Calculated properties

We ran Tersoff (force field) on wurtzite BeO (-2.25% axial strain in the [0001] direction) and found that its ΔE vs. the undeformed cell is 5.825 meV per atom and its longitudinal stress in uniaxial tension (+) or compression (−) is -11.25 GPa.

When tetragonal CuPdSc<sub>2</sub> (P4/mmm, no. 123) is calculated with PET-OMAD-S (machine-learned potential), the cell volume per atom is 17 Å³ per atom.